Calculated properties

LAK on r2SCAN geometries gives an O atom (neighbours Zn at 1.93 Å (which has 4 O), Zn at 1.99 Å (4 O), Zn at 2.17 Å (4 O), In at 2.21 Å (4 O); 2.41 Å from the defect) at an O vacancy holding two H (charge +1; as two H on metals; the missing O was bonded to 2 In, 1 Ga and 1 Zn; nearest metals In at 2.1 Å, Zn at 2.2 Å, Ga at 2.3 Å, In at 2.7 Å and Zn at 3.1 Å) in amorphous InGaZnO4 (remark: a learned potential made the glass; the structure isn't a minimum in HSE06; this form is never the stable one in HSE06) an isotropic component of the ¹⁷O hyperfine tensor of -51.1 MHz, a ¹⁷O hyperfine tensor eigenvalue closest to zero of -27.4 MHz, an oxygen-17 principal hyperfine parameter A of intermediate magnitude of -27.7 MHz and an oxygen-17 principal hyperfine parameter A of largest magnitude of -98.2 MHz.